Simulation summary

Compound, Space group, Functional, CIELAB lightness L*, CIELAB a*, Color parameter b*, C*
Zr5Ni2Ir, I4/mcm, r2SCAN meta-GGA, 79, 2, 3, 3
Mg2PdAu2, "C2/m, no. 12", r2SCAN meta-GGA, 87, -1, 13, 13
AuCu3-type YTl3, -, r2SCAN meta-GGA, 88, -1, 6, 6
YMgAu4, "C2/m, no. 12", r2SCAN meta-GGA, 83, -4, 13, 14
Nb2IrSi2, "P4/mbm, no. 127", r2SCAN meta-GGA, 76, 1, 0.00, 1
Pd4AgZn5, "P4/mmm, no. 123", r2SCAN meta-GGA, 82, 3, 14, 14
Y3AuAl3Sn2, "P-62m, no. 189", r2SCAN meta-GGA, 78, -1, 1, 2
TaAl4, "I4/m, no. 87", r2SCAN meta-GGA, 81, -1, -2, 2